Simulation summary

1. Co(CO)3(NO)* → Co(CO)2(NO)* + CO* on H-precovered, Si-terminated CoSi2(111) (8.1 H/nm²), surface cell area 1.12 nm²: RPBE//rev-vdW-DF2 (remark: counts from the reactant's rearranged layer; the top may be too high, as its layer is in a higher form than the reactant's; any barrier to entering the layer is left out) transition-state energy relative to the gas-phase reactant 1.41 eV
2. the reaction Al(CH3)2Cl* → Al(CH3)Cl* + CH3* on Al-terminated θ-CuAl2(001) precovered with 2.2 hfac per nm², 1.83 nm² cell, hfac: hexafluoroacetylacetonate: harmonic transition-state theory on optB88-vdW//rev-vdW-DF2 (remark: the same calculation in rev-vdW-DF2 missed its lab check on clean surfaces' barriers; the layer rearranges into a lower form than its reference; the layer has a lower arrangement that the search missed; counts from the reactant's rearranged layer; the top may be too high, as its layer is in a higher form than the reactant's; the search may have missed a lower arrangement of the layer; may be too fast, as any rise to the separated fragments isn't counted) log10 of the forward rate coefficient in s⁻¹ at 200 °C 5.9, log10 of the forward rate coefficient in s⁻¹ at 300 °C 7.0, log10 of the forward rate coefficient in s⁻¹ at 400 °C 7.8
3. amorphous indium-zinc oxide (5:1 In:Zn), In atom (bonded to 5 O; 3.64 Å from the defect) at an O vacancy (charge +2; the missing O was bonded to 2 In and 1 Zn; nearest metals Zn at 2.3 Å, In at 2.3 Å, In at 2.5 Å, Zn at 3.0 Å and Zn at 3.1 Å): DFT-r2SCAN (remark: such values missed their lab check, which had only other elements; a learned potential made the glass; the sign means little, as η is near 1) ¹¹⁵In NMR quadrupolar coupling parameter C_Q 151 MHz, EFG tensor asymmetry 0.94
4. pristine (10-10) surface of wurtzite ZnO, ordered monolayer of the thiol C11H24S (R-SH → RS* + H*, R = undecyl, H* on a surface anion), 3.98 molecules per square nanometre, with 2 in the computational cell: BEEF-vdW on rev-vdW-DF2 geometries (remark: this kind of calculation missed its lab check; such changes were mostly too negative) Φ_coated − Φ_uncoated (step in E_vac at zero band bending) -0.67 eV
5. AlN(0001) surface with three F atoms per four surface Al atoms, surface Al atom (bonded to H and 3 N; 1.9 Å below the adsorbate-free surface's top heavy atom) beside intact adsorbed SiH4, at a coverage of 1.00/nm²: HSE06 ΔSCF on r²SCAN+rVV10 geometries (remark: its lab check passed, but had no case like this; the slab has an unscreened polarization field; the slab's own field lowers the top's lines by roughly 0.55 eV against the substrate's; its calibration, in a metal, may not carry over; a bond of the surface opens) EB(Al 2p3/2) (adsorbate-free surface E_vac = 0, calibrated to one experimental line) 80.34 eV
6. clean (110) surface of In0.5Ga0.5As, O atom (bonded to Ru, and to 2 In of the surface) of intact adsorbed RuO4, at a coverage of 0.69/nm²: r²SCAN ΔSCF on r²SCAN+rVV10 geometries (remark: not checked against measurements; the alloy is an ordered stand-in; a bond of the surface opens; less sure, as electrons probably drifted into a level that the hole pulls down) O 1s XPS chemical shift referenced to the O atom bonded to Ru in the free RuO4 molecule -4.58 eV, core-hole screening part of the O 1s CLS relative to O bonded to Ru in an isolated RuO4 molecule -2.40 eV
7. α-cristobalite SiO2(101) with 4.9 single silanols per nm², band of the O-H stretch of OH bonded to Hf (the highest in wavenumber of 3 such; one mode per cell) at the reacting site before the step Hf-O-H* + SiMe3(NMe2) → Hf-O-SiMe3* + HNMe2 (earlier: HfCl4 binds at O-H and loses Cl as HCl, then H2O replaces the grafted group's Cl with OH, releasing HCl (three times)), 1.6 nm² cell: DFT-PBEsol (remark: such values missed their lab check in r2SCAN+rVV10) harmonic frequency ω 3828 cm-1
8. diamond cubic Si, (Bi_Si + Sb_Si) complex, total magnetic moment 1 μB for q = +1 and 0 μB for q = 0: DFT-HSE06 (remark: it has rearranged away from the named sites; the pair isn't bound at some charges; such energies were too low in their lab check) vertical defect-to-conduction-band transition energy, initial charge 0 0.71 eV, vertical emission energy for radiative hole capture at charge state 0 0.42 eV
9. reconstructed bare monoclinic HfO2(001), recoil ejection of Hf from the surface, kick along the outward normal to the Hf atom, which has 5 Hf-O bonds to the surface and lies 0.92 Å below the highest atom, 1.06 nm² cell at 0 K, one trajectory after a recoil of 15.09 eV, the departing fragment being the kicked atoms with any ligands that hung on them, less any that have broken away: r²SCAN molecular dynamics (remark: may be off, as the trajectory didn't conserve energy well) maximum force holding the departing fragment back 5.57 eV/Å, elevation gain of the outgoing fragment where the pull-back force peaks 2.37 Å
10. scission of surface-bound Hf(NH3)I3 into surface-bound HfI3 and NH3 on the Hf/N termination of HfN(100): rev-vdW-DF2 TS Hf···N distance (bond cleavage) 3.71 Å, absolute value of the transition-state imaginary frequency, frozen slab 182 cm-1, total net Bader charge of the adsorbed species in the TS geometry -0.70 e, ΔE_ZPE‡ for the forward reaction -0.05 eV
11. amorphous gallium-zinc oxide (2:1 Ga:Zn), Zn atom (bonded to 4 O at 1.83 to 2.49 Å), melt-quench model no. 7, without defects: r²SCAN with semicore states (remark: such values missed their lab check; a learned potential made the glass) electric quadrupole interaction constant C_Q(⁶⁷Zn) 49.8 MHz
12. a 3-atom Bi cluster on bare NiAl(110), lowest flat-lying form: r²SCAN+rVV10 minimum Bi-Bi interatomic distance in the cluster 3.23 Å, shortest interatomic distance to Ni in the surface 2.62 Å, overall charge state of the cluster from Bader charge analysis -0.42 e, Hirshfeld-partitioned net spin moment on the supported cluster 0.0 μ_B, E_adh, frozen free-cluster reference (positive = bound) 7.92 eV
13. CuCl(s) in F-43m, etch reaction CuCl(s) + SMe2(g) → CuCl(SMe2)(g): HSE06-D3(BJ)//r²SCAN+rVV10 (remark: only r2SCAN+rVV10 has a lab check's verdict) overall reaction energy per removed atom 0.75 eV
14. baddeleyite (ZrO2), Se_O center, 3-fold Zr-coordinated O site, mean distance 2.09 Å, total magnetic moment 0 μB for q = +4 and 1 μB for q = +3, metastable configuration for q = +4: DFT-r2SCAN (remark: it has rearranged away from the named sites; one charge is never the lowest (negative U); such energies were too low in their lab check) Eem^vert (e⁻ capture, initial q = +4) 1.40 eV
15. initially bare W(110), after adsorbing 14.2 S per nm², 0.85 nm² cell: r²SCAN+rVV10 (remark: a rebuilt layer, which a real surface needn't reach) total number of ruptured back bonds in the cell 6
16. •N≡Si2Ga dangling bond with an added F, near the interface of Si3N4 on polar-face Al0.25Ga0.75N, 1.1 Å into amorphous Si3N4 from interface 1 (metal-polar Al0.25Ga0.75N(0001)/Si3N4): TASK (remark: one site in one model; one charge is only metastable; the glass itself may hold the carrier; a lower structure may be missing; the passivant also bonds to other atoms; the carrier is trapped on other atoms nearby; the same calculation in HSE06 missed its lab check) E(+2/+1) − EV, with EV of Al0.25Ga0.75N -0.19 eV